1. AlB2-type ScB2 in P6/mmm: LAK (remark: not checked against measurements) ρ₀λ product along a (constant mean free path approximation) 10.2 ×10⁻¹⁶ Ω m², ρλ along the c axis at constant λ 12.1 ×10⁻¹⁶ Ω m², directionally averaged resistivity–mean free path product, constant-λ approximation 10.8 ×10⁻¹⁶ Ω m²
2. BPSG dielectric containing three boron and two phosphorus atoms per 14 silicon atoms (represented by Si28B6P4O75), reaction Si-O + HF → Si-F + H-O of one molecule with one Si-O bond, saddle-point geometry for one typical bond, originally r(Si–O) = 1.62 Å, θ(Si–O–Si) = 143°, CN(attacked Si) = 4 O, CN(leaving O) = 2 Si: r2SCAN+rVV10 (remark: the glass is a bond-switching model; the highest of 2 saddles) net Bader charge of the silicon atom under attack 3.28 e, Bader charge on the leaving O atom -1.56 e, net atomic charge of the molecule's F from Bader analysis -0.81 e, net Bader charge on the transferring H 0.69 e
3. freestanding (011)-oriented Hf0.5Zr0.5O2 thin film 8 cation layers thick, cut from the ferroelectric orthorhombic Pca2_1 phase, clean slab, c as the polar axis, Hf layers alternating with Zr layers, sides named by the initial, as-cut polarization: LDA on r2SCAN+rVV10 geometries (remark: not checked against measurements) ΔE_bulk of the parent phase relative to the m-phase (P21/c) 43.3 meV per cation
4. Ga2O3 in the amorphous phase, Ga atom (bonded to 5 O at 1.86 to 2.09 Å), pristine, quenched model 3: r2SCAN meta-GGA (remark: such values missed their lab check; a learned potential made the glass) ⁷¹Ga quadrupolar coupling constant C_Q 15.5 MHz, quadrupolar asymmetry 0.53
5. HfO2 glass, reaction Hf-O + CH3OH → Hf-OCH3 + H-O of one molecule with one Hf-O bond, one typical reaction site, bond length 2.17 Å, first shell of the attacked Hf: 7 O, of the leaving O: 4 Hf at 101°, 106° and 130° to the bond: r2SCAN on r2SCAN+rVV10 geometries (remark: barely checked against measurements; a learned potential made the glass; probably about 0.2 eV too low, to judge by coupled cluster on molecules; the search is unsure in glasses with a metal; the attacked bond doesn't fully break; a higher saddle may lie on the way) ETS (vs. free gas + empty glass) 3.86 eV
6. pristine InP(110) surface, etch step NF3(g) → F (on 1 In) + NF2 (on 1 P) (NF3 breaking its N-F bond), in-plane supercell area: 1.47 nm2: r2SCAN+rVV10 r(F-N) at the TS, bond broken 1.59 Å, ν_imag of the transition state (lower bound) 231 cm^-1
7. dissociation of adsorbed CH2OH into adsorbed CHOH and H on Ir(111): RPBE//rev-vdW-DF2 reaction barrier measured from the adsorbed reactant 0.51 eV
8. layered hexagonal (held flat) AlN with In on 8.33% of the cation sites, stress-free, one quasi-random Al44In4N48 cell: r2SCAN+rVV10 (remark: the same calculation in HSE06 missed its lab check) calculated bandgap (counting any defect levels) 3.29 eV
9. yttrium-doped wurtzite Ga0.75Sc0.25N (2.08% of cation sites), zero stress, one Ga35Sc12YN48 special quasirandom structure (SQS): r2SCAN+rVV10 average Z*_Born(Ga) for directions perpendicular to c 2.70 e, mean BEC of Ga along c 2.79 e, average Z*_Born(Sc) for directions perpendicular to c 3.02 e, mean BEC of Sc along c 3.31 e, average Z*_Born(Y) for directions perpendicular to c 3.25 e, mean BEC of Y along c 3.46 e
10. amorphous SiO2 with 4.1×10¹⁴ OH/cm², reaction O-SiPh(OMe)2* + H2O → O-SiPh(OH)(OMe)* + MeOH (co-reactant's ligand exchange; following O-H* + SiPh(OMe)3 → O-SiPh(OMe)2* + MeOH; the grafted Si is bonded to one O of the surface), 1.45 nm² simulation cell: transition-state theory on rev-vdW-DF2//r2SCAN+rVV10 (remark: r2SCAN+rVV10 missed its lab check on barriers; a higher saddle may lie on the way; one patch of a glass that a learned potential made) log rate (base 10, s⁻¹ per free site) with the gas at 1 Torr as the initial state, at 100 °C -7.0, log rate (base 10, s⁻¹ per free site) with the gas at 1 Torr as the initial state, at 200 °C -5.4, log rate (base 10, s⁻¹ per free site) with the gas at 1 Torr as the initial state, at 300 °C -4.3, log rate (base 10, s⁻¹ per free site) with the gas at 1 Torr as the initial state, at 400 °C -3.5, log10[k(100 °C)/s⁻¹], starting from the adsorbed state -2.8, log10[k(200 °C)/s⁻¹], starting from the adsorbed state 0.2
11. clean Mo(110), reaction MoO2Cl2 → MoO2Cl* + Cl* at a full inhibitor layer of ethanol (bound by EtOH → C2H5O* + ½ H2; 5.9 per nm²), A = 1.54 nm², P = 10 Pa: transition-state theory on rev-vdW-DF2//r2SCAN+rVV10 (remark: not checked against measurements; from a constrained structure, not a true saddle; the adsorbed precursor is ionized, so this holds only at about one per cell; the inhibitors move aside, over an unknown barrier; the top may be a constrained point on the way into the layer; with estimated vibrations) Arrhenius activation energy for reaction from the adsorbed state (400 °C) 0.51 eV, log10 k_fwd (k_fwd in s⁻¹, adsorbed reactant) at 400 °C 8.0
12. wurtzite ZnO in P63mc, Sn on Zn's site next to a vacancy of Zn, charge +2, spin 1, about Cs symmetry, nucleus: O with 4 Zn at 1.95 to 1.99 Å, 3.02 Å from the atom with the most spin, mean of 2 alike: r2SCAN on HSE06 geometries e²qQ/h for ¹⁷O -0.77 MHz, local spin population from Voronoi analysis 0.043 electrons
13. the aqueous cleavage of the Ge-Si bond of Ge(SiH3)(OH)2-SiH3 (a cluster model of SiGe) by F⁻, 1 further explicit water, etchant at 1 mol/L, associative path: ωB97M-V/SMD//B3LYP-D4 (remark: this method missed its lab check; with so few waters the separated reactants lie too high, so the etchant seems too reactive) Gibbs free energy of the product complex relative to the separated reactants at 25 °C -7.5 kJ mol⁻¹
14. clean Ru(0001), MoCl5 adsorbed on a full inhibitor layer of acetylacetone (enol) (bound by Hacac → C5H7O2* + ½ H2; 2.5 per nm²), less one molecule per cell,, A = 1.57 nm², P = 10 Pa: transition-state theory on optB88-vdW//r2SCAN+rVV10 (remark: not checked against measurements; with estimated vibrations) lg θeq for molecular adsorption at 400 °C, with no reactions considered 0.0
15. amorphous In-Ga oxide (In:Ga = 2:1), O atom (bonded to 1 In and 2 Ga; 3.65 Å from the defect) at interstitial H (charge +1; as a hydroxyl; nearest metals In at 2.5 Å, In at 2.6 Å, Ga at 2.6 Å, In at 2.6 Å and In at 2.7 Å): r2SCAN meta-GGA (remark: such values missed their lab check; a learned potential made the glass) ¹⁷O quadrupolar coupling constant C_Q 4.91 MHz, quadrupolar asymmetry 0.18
16. La,Gd-codoped m-ZrO2 (P21/c), 6.25% La and 6.25% Gd per cation site, compensating V_O on 3.12% of O sites, zero stress, one Zr28La2Gd2O62 special quasirandom structure (SQS): r2SCAN+rVV10 (remark: not checked against measurements) shortest axis of the pseudocubic unit cell 5.179 Å, intermediate pseudo-cubic cell parameter 5.263 Å, longest pseudocubic lattice constant 5.322 Å